First-principles data

Within SevenNet-l3i5 (machine-learned potential), cubic Ba2TiSnO6 in Fm-3m, cubic is found to have a V/N of 13.9 Å^3/atom. orthorhombic Ca2AlNS2 in Cmc21, orthorhombic was studied in PET-MAD-S 1.6 (machine-learned potential), where its V/N equals 21.2 Å^3/atom. tetragonal Ce2Pt4ZnPb3 in P-4m2, tetragonal was studied in PET-OMat-S (machine-learned potential), where its V/N equals 23.2 Å^3/atom. Within MACE-MPA-0 (machine-learned potential), Lu3Ta2N5O2 in I4/mmm is found to have a V/N of 13.1 Å^3/atom. Within PET-OMat-S (machine-learned potential), lithium niobate-type ZnGeO3 ((11-20)-plane biaxial strain: -0.8%) is found to have a V/N of 9.8 Å^3/atom. monoclinic Na2LuScTe4 in P2/m, monoclinic was studied in r²SCAN, where its V/N equals 29.8 Å^3/atom. tetragonal CaP2O4 in I4/mmm, tetragonal was studied in SevenNet-0 (machine-learned potential), where its V/N equals 13.1 Å^3/atom. tetragonal Ta4VMn5 in P4/mmm, tetragonal ((001)-plane biaxial strain: -1%) was studied in PBEsol, where its V/N equals 13.2 Å^3/atom. CrB-type ScSi ((100)-plane biaxial strain: +3%) was studied in r²SCAN, where its V/N equals 18.9 Å^3/atom. Within r²SCAN, scheelite-type BaWO4 in I41/a (-0.75% biaxial strain in the (001) plane) is found to have a V/N of 16.7 Å^3/atom. Within r2SCAN+D3(BJ), orthorhombic Zr2WMoS8 in Pmm2, orthorhombic is found to have a V/N of 20.0 Å^3/atom. HfTi3Si2C6 in P3m1 (+2.4% uniaxial strain along [11-20]) was studied in MACE-MPA-0 (machine-learned potential), where its V/N equals 12.8 Å^3/atom.